LaRu2AlO6 (space group Pmn2_1), Hf(La) center, 1 in 4
functional: PBEsol
electronic DOS in a window of about ±0.4 eV centered on the Fermi energy: 0.587 states/eV per atom

NaLaFeWO6 (space group P2_1)
functional: r2SCAN+rVV10
electronic DOS in a window of about ±0.4 eV centered on the Fermi energy: 0.144 states/eV per atom
spin polarization around the Fermi energy: -99.88 %
max. atomic spin moment ms: 3.602 μB

NbAu2 (space group Cmmm)
functional: HSE06
electronic DOS in a window of about ±0.4 eV centered on the Fermi energy: 0.251 states/eV per atom

Y5Pd2Ag (space group Fmmm), neutral V(Pd) center, 32-atom cell
functional: optB88-vdW
electronic DOS in a window of about ±0.4 eV centered on the Fermi energy: 1.204 states/eV per atom